| Crystal | Space group | Case | Method | Remark | Result |
|---|---|---|---|---|---|
| Sb2S2Te | R3m | sheet, 2 layers | r2SCAN+D3(BJ) | - | average distance from each atom to its closest neighbor 2.818 Å; out-of-plane distance between the outermost atoms 16.26 Å; mean layer spacing 9.628 Å |
| monoclinic ordered Zr0.75Ti1.25Si | Pm, monoclinic | - | BLYP | doubtful: it includes the strain energy of another functional's geometry | Zr2Si–Ti2Si mixing energy (I4/mcm endmembers as reference) 38.40 meV per atom |
| hexagonal Ni2Fe | P-62m, hexagonal | neutral vacancy on the Fe sublattice (site 1 of 2), supercell of 27 atoms, under iron-rich conditions | r2SCAN+rVV10 | - | formation enthalpy 1.5 eV |
| Cs5CuSb2 | R-3m | (11-20) surface, 9.5 Å film | r2SCAN+rVV10 | - | ionization potential 2.2 eV |